Ge+Ce co-substituted ZrO2 with the tetragonal P42/nmc structure (cation-site fractions: 3.12% Ge, 3.12% Ce), stress-free, Zr30GeCeO64 SQS supercell, one configuration | r2SCAN+rVV10 | Ge effective coordination number: 4.0 | average bond distance of Ge to its bonded neighbors: 1.792 angstrom | Zr effective coordination number: 6.7 | average bond distance of Zr to its bonded neighbors: 2.154 angstrom | Ce effective coordination number: 7.7 | average bond distance of Ce to its bonded neighbors: 2.296 angstrom